Computed values

## wurtzite-type Zn0.67Mg0.33O containing Ti at 2.08% of cation sites and charge-balancing cation vacancies at 2.08% of cation sites, stress-free, one quasi-random Zn30Mg16TiO48 cell, uniform polarization reversal through the layered hexagonal structure
HSE06 on r2SCAN+rVV10 geometries results
calculated Eg (at the transition state): 3.20 eV

## AlN (wurtzite), Y content 8.33% of cation sites, (0001) film at -1% biaxial strain, one quasi-random Al44Y4N48 cell
r2SCAN results
remark: the same calculation in HSE06 missed its lab check
calculated Eg (counting any defect levels): 4.27 eV

## layered h-AlN (constrained flat) with 25% B on the cation sublattice and the dopants successively filling adjacent c-planes, stress-free, Al36B12N48 cell
LDA results
remark: the same calculation in HSE06 missed its lab check
calculated Eg (counting any defect levels): 3.03 eV

## monoclinic (P21/c) HfO2 with Ge on 18.8% of the cation sites, stress-free, one quasi-random Hf26Ge6O64 cell
HSE06 results
remark: not checked against measurements; the monoclinic phase is strongly distorted
calculated Eg (counting any defect levels): 5.36 eV